Formula & Symmetry & System & Functional & Remark & Result \\
\hline
α-cristobalite SiO2(101) with 4.9 single silanols per nm² & - & reaction O-SiMe2(NMe2)* + H2O + H2O → O-SiMe2(OH)* + HNMe2 + H2O (co-reactant's ligand exchange; following O-H* + SiMe2(NMe2)2 → O-SiMe2(NMe2)* + HNMe2; the grafted Si is bonded to one O of the surface), 1.63 nm² cell & transition-state theory on ωB97M-V//r2SCAN+rVV10 & r2SCAN+rVV10 missed its lab check on barriers & log10 of the rate constant in s⁻¹ from the adsorbed state at 100 °C 2.6; log10 of the rate constant in s⁻¹ from the adsorbed state at 200 °C 4.7; log10 of the rate constant in s⁻¹ from the adsorbed state at 300 °C 6.1; log10 of the rate constant in s⁻¹ from the adsorbed state at 400 °C 7.1 \\
hexagonal lanthanum(III) oxide & P$\bar{3}$m1 & defect pair of a Ge atom occupying a La lattice site and a missing O atom, in its lowest form at each charge & DD-r2SCAN & not checked against measurements & relaxation volume for q = +1, E$_F$ at the VBM 0.1 Å^3; ΔV$_{rel}$ (q = +1, E$_F$ = E$_C$) 0.6 Å^3; slope of defect formation energy vs. (001) biaxial tensile strain, charge state +1, Fermi level at VBM 220 meV/%; strain derivative of the defect formation energy for uniaxial stress along [100] (tensile strain positive), charge state +1, E$_F$ at the VBM, minimum over defect orientations 36 meV/%; max ∂E$_{form}$/∂ε for [100] uniaxial stress, tension positive, maximum taken over orientations, charge state q = +1, ε$_F$ = VBM 55 meV/% \\
4H-silicon carbide & P6$_3$mc & defect pair of an Al atom occupying a Si lattice site and the H interstitial, 4H polytype, charge -1, spin 1/2, on the quasi-cubic site of Si, about Cs symmetry, nucleus: C with 3 Si at 1.85 to 1.87 Å, 1 Al at 1.99 Å and 1 H at 2.06 Å, 2.06 Å from the atom with the most spin, mean of 2 alike & DD-PBE0 on HSE06 geometries & this charge is never the stable one & A$_{iso}$(¹³C) 34.5 MHz; dipolar ¹³C hyperfine coupling constant T (A∥ = a$_{iso}$ + 2T) 5.33 MHz; spin density integrated over the atom's Voronoi cell 0.052 electrons \\
conversion of NH$_2$OH and Si(NH$_2$)$_3$(NHSiH$_3$) to Si(NH$_2$)$_3$(ONH$_2$) and SiH$_3$(NH$_2$) in an aqueous medium & - & undissociated molecules at 1 mol/L in pure water, no explicit solvent & ωB97M-V/C-PCM//B3LYP-D4 & checked against only a few measurements & Gibbs free energy of reaction at 25 °C -28.1 kJ mol⁻¹ \\
tmeda adsorbed on Si-terminated CoSi2(111) precovered with 16.1 Si per nm² & - & 1.12 nm² cell, tmeda: tetramethylethylenediamine & r2SCAN+rVV10//rev-vdW-DF2 & the same calculation in rev-vdW-DF2 missed its lab check on clean surfaces & ΔE$_{ads}$ (negative for stable adsorption) -1.49 eV; change in adsorbate binding energy from the clean surface (positive = weakened, negative = strengthened) 0.39 eV \\
Mo(110) surface with a 1/2 ML (2×1) oxygen overlayer in threefold sites & - & surface Mo atom (bonded to 2 O and 10 Mo, and to Cl of the adsorbate; 1.1 Å below the adsorbate-free surface's top heavy atom; one of 2 alike) beside the adsorbed product of the step HfCl4 → HfCl3* + Cl*, coverage 0.89 per nm² & r2SCAN on r2SCAN+rVV10 geometries & the product may have lower forms & Q$_{Bader}$ of Mo (ground state) 0.68 e; Bader charge of Mo with the core hole (hole charge included) 0.21 e; highest minus lowest initial-state Mo 3d5/2 core-level shift (CLS) among like atoms 0.14 eV \\
K + Sb system (two neutral atoms in free space) & - & lowest electronic state found & scalar-relativistic r2SCAN & - & ΔE from the lowest to the next-lowest electronic configuration found at R = 0.25 Å 0.91 eV; ΔE from the lowest to the next-lowest electronic configuration found at R = 0.3 Å 0.61 eV; ΔE from the lowest to the next-lowest electronic configuration found at R = 0.35 Å 0.43 eV; ΔE from the lowest to the next-lowest electronic configuration found at R = 0.4 Å 0.64 eV; ΔE from the lowest to the next-lowest electronic configuration found at R = 0.6 Å 0.33 eV; ΔE from the lowest to the next-lowest electronic configuration found at R = 0.8 Å 0.90 eV \\
BN & F-43m & interstitial N, charge +1, spin 1, about D2d symmetry, nucleus: B with 4 N at 1.55 to 1.56 Å, 6.04 Å from the atom with the most spin, mean of 8 alike & DD-PBE0 on HSE06 geometries & - & isotropic ¹¹B hyperfine coupling constant 0.89 MHz; ¹¹B anisotropic hyperfine constant b (A∥ = a + 2b) 0.07 MHz; nuclear quadrupole coupling constant of ¹¹B 0.06 MHz; spin density integrated over the atom's Voronoi cell 0.001 electrons \\
[Cu(C$_5$H$_5$N)(H$_2$O)$_2$]⁺ dissolved in water & - & distorted T-shaped, singlet, ligand bound by 1 ring N; ligand, in any protonation state: pyridine & B3LYP-D4/C-PCM with no outer waters & - & highest harmonic vibrational frequency 3840 cm-1 \\
amorphous Ga-Zn oxide (Ga:Zn = 1:5) & - & O atom (bonded to 4 Zn at 1.95 to 2.02 Å) (the lower in coupling of 2 such), defect-free, quenched sample 1 & r2SCAN & such values missed their lab check; a learned potential made the glass & C_Q (e²qQ/h) of ¹⁷O 0.87 MHz; electric field gradient asymmetry parameter 0.80 \\
self-trapped hole center in the peroxide configuration (q = +2) in amorphous In-Ga-Zn oxide (1:2:1 cation ratio) & - & on atoms within a few Å of an O site at the top of the valence band, originally bonded to Ga at 1.78 Å, Zn at 1.96 Å, In at 2.02 Å, Fermi level at the conduction band minimum, against the perfect film & HISS & a learned potential made the glass; not checked against measurements, and a related check on crystals missed; one site in one model; includes a lasting rearrangement of the glass & charged-state formation energy (q = +2) 4.70 eV \\
Si(111) with a full layer of H, one on each top Si atom & - & etch step (*Si)2SiF2 + HCl(g) → (*Si)SiClF2 + *SiH (HCl breaking the Si-Si back bond; once the site has reacted with 1 HF), 1.15 nm² cell & rev-vdW-DF2//r2SCAN+rVV10 & not checked against measurements & pre-reaction adsorption energy, negative for a bound state -0.20 eV; ΔE from the separated reactants to the product -0.58 eV \\
pseudomorphic Zr/Ta(100) & - & - & rev-vdW-DF2 & the same calculation in r2SCAN+rVV10 missed its lab check on wetting & energy change per atom on transferring metal from its unstrained bulk to monolayer 1 (negative when it wets) -0.76 eV; layer-resolved formation energy per atom, ML 2, relative to unstrained bulk metal 0.27 eV; layer-resolved formation energy per atom, ML 3, relative to unstrained bulk metal 0.01 eV; surface energy change Δγ at 1 ML, with the film metal referenced to its bulk -1.12 J m-2; average energy per atom to desorb the whole first monolayer as free atoms 7.12 eV; energy per atom for the first ML to go subsurface, under the outermost substrate layer 1.36 eV \\
5-layer stack of WSe2 in AbA BcB CbC BcB CaC stacking & - & sites lettered from the bottom, anions in capitals & HSE06-D3(BJ) on r2SCAN+rVV10 geometries & not checked against measurements & electrostatic potential of the top vacuum region relative to the bottom one -89.9 mV; 2D electric polarization along the upward surface normal -0.796 pC/m \\
the reaction H2O* + F* → HF* + OH* on W(110) & - & - & rev-vdW-DF2 & this method missed its lab check; a lower minimum lies just before the saddle & activation energy relative to the separately adsorbed reactants 0.47 eV \\
clean Co(0001) surface & - & reaction Hf(NMe2)4 → Hf(NMe2)3* + NMe2* (Hf(NMe2)4 = tetrakis(dimethylamido)hafnium) at a full inhibitor layer of aniline (bound by aniline → C6H6N* + ½ H2; 2.0 per nm²), 1.47 nm² cell, gas at 10 Pa & transition-state theory on rev-vdW-DF2//r2SCAN+rVV10 & not checked against measurements; the inhibitors move aside, over an unknown barrier; with estimated vibrations & log10[k(250 °C)/s⁻¹] for the adsorbed precursor state reacting -1.8 \\
ring opening of adsorbed cyclo[CCH(O)CHCHCH] to CCHCHCHCHO* on Rh(211) & - & - & harmonic transition-state theory on rev-vdW-DF2 & this method missed its lab check on barriers & log10 of the forward rate constant in s⁻¹ at 200 °C 5.9; log10 of the forward rate constant in s⁻¹ at 300 °C 7.3; log10 of the forward rate constant in s⁻¹ at 400 °C 8.3; log10(k_−1/s⁻¹), reverse step, T = 300 °C -1.9 \\
ZnEt2 adsorbed on hydroxylated α-Al2O3(0001), with 15.3 bridging OH per nm² & - & coverage 0.73 per nm², intact & RPA@PBEsol//r2SCAN+rVV10 & not checked against measurements & binding energy to the surface (negative if bound) -0.56 eV \\
wet-etch reaction in which aqueous H$_3$O⁺ hydrolyzes the Si-O bond of Si(OH)$_3$-OPO(OH)$_2$ (a molecular model of phosphosilicate glass) & - & 3 further explicit waters, etchant at 1 mol/L, associative path & B3LYP-D4/C-PCM & this method missed its lab check; probably too high, as the hydronium must stay beside the bond & free energy rise between the two structures that determine the ωB97M-V barrier (25 °C) 58.0 kJ mol⁻¹ \\
Pd + In system (two neutral atoms in free space) & - & lowest electronic state found, relative to the separate atoms & scalar-relativistic LDA & not checked against measurements & interaction energy at a separation of 0.35 Å 8687.9 eV; interaction energy at a separation of 0.4 Å 5975.2 eV; interaction energy at a separation of 0.45 Å 4305.1 eV; interaction energy at a separation of 0.5 Å 3198.8 eV; interaction energy at a separation of 0.6 Å 1821.8 eV; interaction energy at a separation of 0.7 Å 1038.2 eV \\
Al$_2$Ti & Cmmm & stoichiometric crystal, with the a axis shorter than b & PBEsol + transition-state theory with r2SCAN vibrations & the same calculation in r2SCAN missed its lab check on diffusion in compounds; a lower path may exist & E$_a$(Al, ∥ c, 300 °C) for net transport, non-tracer 2.79 eV; log10 of the mass-transport (non-tracer) diffusion coefficient of Al along the c axis in cm²/s at 100 °C -39.2; log10 of the mass-transport (non-tracer) diffusion coefficient of Al along the c axis in cm²/s at 300 °C -26.1; log10 of the mass-transport (non-tracer) diffusion coefficient of Al along the c axis in cm²/s at 400 °C -22.4 \\
Cu at the (11$\bar{2}$3)[1$\bar{1}$00] symmetric tilt boundary in hexagonal close-packed Ru & - & 1.21 solute atoms per nm² & RPBE & the same calculation in r2SCAN missed its lab check & segregation energy at the most favorable segregation site, referenced to the lowest-energy bulk Ru site (negative means segregation is favorable) -0.67 eV \\
an isolated pair of neutral Se and Pt atoms & - & lowest electronic state found, relative to the separate atoms & scalar-relativistic ωB97M-V & not checked against measurements; lacks spin-orbit coupling, which matters here & interaction energy at a separation of 1.8 Å -0.257 eV; interaction energy at a separation of 2 Å -3.001 eV \\
Pd + Cs system (two neutral atoms in free space) & - & lowest electronic state found, head-on collision, by centre-of-mass energy & scalar-relativistic MP2 & not checked against measurements & distance of closest approach at 3000 eV 0.525 Å \\